* amorphous ternary oxide containing indium and gallium in a mole ratio of 1 to 1, In atom (bonded to 5 O at 2.08 to 2.33 Å), defect-free, melt-quenched sample 6: LAK on r²SCAN geometries (remark: such values missed their lab check, which had only other elements; a learned potential made the glass) QCC C_Q for In-115 -180 MHz
* W at the Σ13 (431)[-111] symmetric tilt grain boundary in fcc Cu, substituting for Cu 1.6 Å from the boundary plane, one solute atom per 0.98 nm²: r2SCAN meta-GGA (remark: this method missed its lab check) segregation energy from substitutional solution in bulk copper (negative when the solute is bound) -0.32 eV
* amorphous Ga-Zn oxide (Ga:Zn = 2:1), O atom (bonded to 2 Ga and 1 Zn; 3.80 Å from the defect) at an O vacancy with two H 3.4 and 5.8 Å away (charge +2; as one H on metal and a hydroxyl; the missing O was bonded to 2 Ga and 1 Zn; the metals nearest to the vacant site are Ga at 1.7 Å, Ga at 2.0 Å, Zn at 2.2 Å, Ga at 3.3 Å and Zn at 3.4 Å): r2SCAN meta-GGA (remark: such values missed their lab check; a learned potential made the glass; includes a lasting rearrangement of the glass) NQCC C_Q for ¹⁷O 5.69 MHz, quadrupolar asymmetry parameter η_Q 0.17
* monoclinic ZrO2 (space group P21/c), C on O's site, on the O site with 3 Zr neighbours at a mean 2.09 Å, net spin 2 μB at charge +2 and 1 μB at charge +1, in a metastable form at charge +2: HSE06 hybrid DFT (remark: one charge is never the lowest (negative U); such barriers missed their lab check, and real ones can be far lower) classical barrier to electron trapping by the defect in charge state +2, from configuration-coordinate curves 0.75 eV, Marcus barrier for electron capture in charge state +2 0.61 eV
* HfZrO4 (space group Pc, No. 7), substitutional Y on the Zr site paired with substitutional Y on the Hf site (YZr–YHf), polar orthorhombic phase, Hf and Zr in alternate (001) planes, charge -1, spin 1/2, about C1 symmetry, nucleus: Y with 7 O at 2.20 to 2.34 Å, part of the defect, 3.9 Å from the atom with the most spin: HSE06 hybrid DFT (remark: this charge is never the stable one; the isotropic part lacks core polarization) ⁸⁹Y Fermi contact coupling a_iso 0.54 MHz, anisotropic ⁸⁹Y hyperfine parameter b (A∥ = a + 2b) -0.05 MHz
* Ge4SeS3 (space group P-1, No. 2), B interstitial (B_i), alloy with an ordered atomic arrangement: HSE06 hybrid DFT (remark: this charge state isn't settled) nearest-neighbor B-S distance (charge state +3) 1.91 Å, nearest-neighbor B-S distance (charge state +1) 1.90 Å, nearest-neighbor B-S distance (charge state -1) 1.91 Å, nearest-neighbor B-S distance (charge state -2) 1.80 Å, nearest-neighbor B-S distance (charge state -3) 1.83 Å
* initially bare Ge(100), with buckled dimers (p(2×2)), then modified (added F: 1.6 per nm²), recoil ejection of GeF from the surface, kick along the outward normal to the group GeF as a whole, which has 3 Ge-Ge bonds to the surface and whose Ge lies 1.68 Å below the highest atom, 1.28 nm² cell at 0 K, one trajectory after a recoil of 5.713 eV: r²SCAN molecular dynamics normal translational energy of GeF at t = 15.78 fs 4.95 eV, normal translational energy of GeF at t = 33.19 fs 3.38 eV, normal translational energy of GeF at t = 52.72 fs 2.44 eV, normal translational energy of GeF at t = 75.6 fs 1.87 eV, normal translational energy of GeF at t = 105.02 fs 1.35 eV, normal translational energy of GeF at t = 134.44 fs 0.93 eV
* unsupported 6-cation-layer ZrO2 (-111) slab cleaved from the monoclinic P21/c phase, no surface passivation, Ca incorporated on Zr sites of the uppermost cation layer, 1 per 44 Å² cell along with 1 oxygen vacancy: r²SCAN on r²SCAN+rVV10 geometries (remark: the same calculation in r2SCAN+rVV10 missed its lab check) Ca segregation energy relative to the film center, negative when favorable -1.966 eV per Ca
* model 2 of the amorphous SiO2/amorphous InGaZnO4 heterostructure, O atom (bonded to 1 H at 0.97 Å, 1 Ga at 1.99 Å, 1 Zn at 2.17 Å and 1 In at 2.20 Å; bonded to the added H; 3.2 Å into the amorphous InGaZnO4 from the interface) at Cu on Ga's site with added H (charge 0; spin moment 1 μB; 3.6 Å into the amorphous InGaZnO4 from the interface) in a stack: r²SCAN ΔSCF on HSE06 geometries (remark: atoms' shifts narrowly missed their lab check; one small model of the interface; the mean of any spin-split line; a lower structure may be missing) O 1s chemical shift relative to the same atom in the absence of the defect 2.17 eV
* HfO2, recoil event initiated on the oxygen sublattice, baddeleyite-type monoclinic cell, a < b < c, β = 99°, recoil atom bonded to 4 Hf, 192-atom supercell at 0 K, PKA direction [-0.2 -0.29 -1], 33° off the direction to a bonded neighbour, impact parameter 0.9 Å to the O atom 2.5 Å ahead, single trajectory, PKA energy 42.8 eV: r2SCAN meta-GGA (remark: not checked against measurements) E_stored (relaxed defect configuration) 5.73 eV
* amorphous In-Ga-Zn oxide (In:Ga:Zn = 3:1:1), Zn atom (bonded to 4 O; 3.51 Å from the defect) at interstitial H (charge +1; as a hydroxyl; nearest metals In at 2.6 Å, Ga at 2.7 Å, In at 2.7 Å, In at 2.9 Å and In at 3.0 Å): LAK on r²SCAN geometries (remark: such values missed their lab check; a learned potential made the glass; the sign means little, as η is near 1) ⁶⁷Zn quadrupolar coupling constant C_Q -26.6 MHz
* Si(100)-(2×1):Cl with one Cl on each dimer atom, etch step (*Si)2(*SiCl)CCl + Cl(g) → (*Si)(*SiCl)CCl2 + *Si• (Cl• breaking the C-Si back bond, from the C side; C in place of the reacting Si atom), 1.18 nm² slab cell: HSE06-D3(BJ)//r²SCAN+rVV10 (remark: not checked against measurements; without the halogen atom's spin-orbit coupling) energy of adsorption before the reaction step (negative if bound) -0.26 eV
* amorphous ternary oxide containing indium and zinc in a mole ratio of 2 to 1, O atom (bonded to 3 In; 3.12 Å from the defect) at two interstitial H from a split H2 (charge 0; as one H on metal and a hydroxyl; the metals nearest to either H are Zn at 1.6 Å, Zn at 2.4 Å, In at 2.5 Å, Zn at 2.6 Å and In at 2.7 Å): r2SCAN meta-GGA (remark: such values missed their lab check; a learned potential made the glass) NQCC C_Q for ¹⁷O 4.35 MHz, quadrupolar asymmetry parameter η_Q 0.47
* amorphous In-Ga-Zn oxide (In:Ga:Zn = 4:1:1), O atom (of a hydroxyl; neighbours In at 2.16 Å (which has 6 O), In at 2.32 Å (6 O), In at 2.48 Å (6 O); H at 0.983 Å; 0.98 Å from the defect) at interstitial H (charge -1; as a hydroxyl; nearest metals In at 2.5 Å, In at 2.5 Å, Zn at 2.5 Å, In at 2.8 Å and In at 3.0 Å): LAK ΔSCF on r²SCAN geometries (remark: a learned potential made the glass; metals trap two of the electrons, and in HSE06 such forms are almost never as stable as charge +1; includes a lasting rearrangement of the glass; without the cell's charged background, about 0.2 eV higher per unit of positive charge) O 1s BE shift vs. mean O BE of the defect-free film 1.25 eV
* unmodified NiAl (110) surface, ordered monolayer of the phosphonic acid C18H39O3P (R-PO(OH)2 → RPO3H* + ½ H2, R = octadecyl), packing density 4.33 molecules/nm², 1 per supercell: rev-vdW-DF2 (remark: this kind of calculation missed its lab check; such tilts were far too large) chain tilt with respect to the substrate normal 39 deg
* initially bare ZrN(100), after adsorbing 14.3 Br per nm², 0.84 nm² cell: r²SCAN+rVV10 (remark: a rebuilt layer, which a real surface needn't reach; its electronic state is in doubt) number of broken back bonds per cell 28